{"formula": "amorphous SiO2 surface with an OH density of 4.1 nm⁻²", "case": "tricarbonyl(1,3-cyclohexadiene)ruthenium adsorbed on a full inhibitor layer of bis(dimethylamino)dimethylsilane (bound by SiMe2(NMe2)2 + H* → SiC4H12N* + C2H7N; 2.1 per nm²), less one molecule per cell,, 1.45 nm² cell", "xc": "HSE06-D3(BJ)//r2SCAN+rVV10", "remark": "not checked against measurements; one patch of a glass that a learned potential made; the reference layer relaxed to a lower form; the slab has a lower form", "molecular ΔE_ads (negative for binding) [eV]": -0.75}